Calculated properties

According to r2SCAN+rVV10, BePtSe3 (space group No. 12) has a heat of formation of -0.48 eV atom⁻¹.
At the r2SCAN+rVV10 level, GeSb2Se7 (space group No. 2) shows a heat of formation of -0.17 eV atom⁻¹.
According to r2SCAN+rVV10, BiMnO2F (space group No. 9) has a heat of formation of -1.92 eV atom⁻¹.
According to r²SCAN, NbO2F (niobium dioxyfluoride) (space group No. 74) has a heat of formation of -3.06 eV atom⁻¹.